According to LAK on r2SCAN geometries, a Zn atom (bonded to 4 O; to 5 O without the defect; 2.83 Å from the defect) at an O vacancy holding two H (charge +2; as one H on metal and a hydroxyl; the missing O was bonded to 2 Ga and 1 Zn; nearest metals Ga at 1.7 Å, Zn at 2.0 Å, Ga at 2.5 Å, Zn at 2.9 Å and Ga at 3.1 Å) in Ga-Zn-O in the amorphous phase (Ga:Zn at. ratio 2:1) (remark: such values missed their lab check; a learned potential made the glass; includes a lasting rearrangement of the glass) has a quadrupole coupling C_Q of ⁶⁷Zn of 24.9 MHz.